monoclinic hafnium molybdate [C2/c]
functional: DFT (PBEsol)
remark: without LO-TO splitting
highest optical phonon frequency at Γ: 1004 cm⁻¹

CuAl2-type In2Ag, at 2 gigapascals
functional: PET-MAD-S 1.6 (machine-learned potential)
remark: without LO-TO splitting
highest optical phonon frequency at Γ: 181 cm⁻¹